Simulation summary

Task: estimate the SevenNet-l3i5 (machine-learned potential) result for Zn2OSe in P4/nmm.
Answer: lowest optical-branch frequency at the BZ center (negative for an imaginary mode) -95.06 cm^-1

Q: What does PET-OMat-S (machine-learned potential) give for W8Co in I4/mmm, tetragonal?
A: The lowest optical-branch frequency at the BZ center (negative for an imaginary mode) is 92.25 cm^-1.

Task: estimate the PET-OMAD-S (machine-learned potential) result for Pt4Au3 in R3, rhombohedral.
Answer: lowest optical-branch frequency at the BZ center (negative for an imaginary mode) 83.84 cm^-1

Task: estimate the PET-OMat-S (machine-learned potential) result for Mg3CdWO6 in R3m, rhombohedral.
Answer: lowest optical-branch frequency at the BZ center (negative for an imaginary mode) 44.83 cm^-1

Task: estimate the PET-MAD-S 1.6 (machine-learned potential) result for Au3AsS4 in Pmn2_1, orthorhombic.
Answer: lowest optical-branch frequency at the BZ center (negative for an imaginary mode) 10.44 cm^-1

Q: What does DFT (r2SCAN) give for Na3Zn in Fm-3m?
A: The lowest optical-branch frequency at the BZ center (negative for an imaginary mode) is 74.01 cm^-1.

Task: estimate the BEEF-vdW result for Ti3Co4 in I4/mmm, tetragonal.
Answer: lowest optical-branch frequency at the BZ center (negative for an imaginary mode) 102.1 cm^-1

Q: What does PET-OMat-S (machine-learned potential) give for RuW3C2N2 in P3m1, trigonal?
A: The lowest optical-branch frequency at the BZ center (negative for an imaginary mode) is -72.09 cm^-1.

Task: estimate the MACE-MPA-0 (machine-learned potential) result for RuCo2Ni2Si10 in R3m, rhombohedral.
Answer: lowest optical-branch frequency at the BZ center (negative for an imaginary mode) 55.52 cm^-1

Q: What does MACE-MPA-0 (machine-learned potential) give for Fe5Ga in Cmmm?
A: The lowest optical-branch frequency at the BZ center (negative for an imaginary mode) is 108.6 cm^-1.

Q: What does PET-OMat-S (machine-learned potential) give for SrFeSn2Ge in I4mm, tetragonal?
A: The lowest optical-branch frequency at the BZ center (negative for an imaginary mode) is 72.51 cm^-1.

Q: What does DFT (PBEsol) give for Al2PAs in Pmn2_1, orthorhombic (+2.4% axial strain along [010] at fixed cross-section)?
A: The lowest optical-branch frequency at the BZ center (negative for an imaginary mode) is 64.02 cm^-1, the average high-frequency dielectric constant is 9.074 and the polarization-averaged long-wavelength refractive index is 3.012.

Q: What does MACE-MPA-0 (machine-learned potential) give for Sc2Zn5Hg in Amm2, orthorhombic?
A: The lowest optical-branch frequency at the BZ center (negative for an imaginary mode) is 48.26 cm^-1.

Q: What does PET-OMat-S (machine-learned potential) give for Co3PtNi2 in P2/m, monoclinic?
A: The lowest optical-branch frequency at the BZ center (negative for an imaginary mode) is 94.82 cm^-1.

Q: What does PET-MAD-S 1.6 (machine-learned potential) give for Cu2HgGeSe3Te in Cm, monoclinic?
A: The lowest optical-branch frequency at the BZ center (negative for an imaginary mode) is 36.56 cm^-1.

Task: estimate the MACE-MPA-0 (machine-learned potential) result for Sr2NiAuAl4 in Amm2, orthorhombic.
Answer: lowest optical-branch frequency at the BZ center (negative for an imaginary mode) 71.11 cm^-1